DFT results

| Formula | Space group | Theory | Result | measured |
|---|---|---|---|---|
| LaVF7 | P21 | r2SCAN+U+rVV10 | volume per atom 14 Å3/atom | - |
| tetragonal Co$_{10}$Mn$_{17}$Si$_8$Sn | I4/mmm, #139 | DFT (r2SCAN) | magnetic moment 0.8 μ_B/atom | - |
| Gd3TiO6 | P21/c | r2SCAN+U | formation energy -3.6 eV per atom | - |
| rhombohedral As$_2$BaGe$_6$In$_2$ (10$\bar{1}$7) | R$\bar{3}$m, #166 | DFT (r2SCAN) | surface formation energy 0.7 J m-2 | - |
| monoclinic GaLiSe$_4$Si | Pc, #7 | HSEsol | calculated E$_{gap}$ 3.3 eV | - |
| Sr3RuO5 | Pnnm | DFT (r2SCAN) | formation energy -2.5 eV per atom | - |
| monoclinic CoCr$_2$Ga | P2/m, #10 | DFT (r2SCAN) | max. atomic moment 3.11 μ_B; saturation magnetisation μ_0M_s 0.09 T; abs(P(E$_F$)) 17 % | CoCr2Ga (phase not stated): saturation magnetisation 0.0528 T (possibly incomplete atomic order) |
| cubic Ag$_3$B$_7$ClO$_{13}$ | F$\bar{4}$3c, #219 | DFT (r2SCAN) | mass density 4.54 g/cm3; decomposition energy (negative if stable) 10 meV per atom; cohesive energy E$_c$ 5.71 eV per atom | - |
| SrCo2GeO6 | C2/m | r2SCAN+U | volume per atom 12 Å3/atom | - |
| orthorhombic MoO$_7$V$_2$ | Fmmm, #69 | r2SCAN+U+rVV10 | max. atomic moment 0.72 μ_B; saturation magnetisation μ_0M_s 0.00 T; E(lowest non-FM order) − E(FM) -5 meV per magnetic atom | - |
| szomolnokite (FeSO$_4$·H$_2$O) | C2/c, #15 | r2SCAN+U | formation energy -1.5 eV per atom | formation enthalpy -297.3 kcal/mol for FeSO4(H2O) (szomolnokite) |
| monoclinic S$_4$Sb$_3$ | C2/m, #12 | r2SCAN+rVV10 | formation energy -0.3 eV per atom | - |
| tetragonal LaMo$_2$N$_6$Y | P4$_2$/mnm, #136 | DFT (r2SCAN) | formation energy -1.0 eV per atom | - |
| monoclinic B$_3$Ni$_2$Pd$_{16}$ (010) | C2/m, #12 | DFT (r2SCAN) | surface formation energy 1.6 J m-2 | - |
| triclinic N$_5$Ti$_4$Y | P$\bar{1}$, #2 | DFT (r2SCAN) | mass density 5.57 g/cm3; decomposition energy (negative if stable) 101 meV per atom; cohesive energy E$_c$ 6.53 eV per atom; DOS at the Fermi level 0.37 per eV per atom | - |
| monoclinic Ga$_2$O$_6$Ru | P2$_1$/c, #14 | DFT (r2SCAN) | calculated E$_{gap}$ 0.6 eV | - |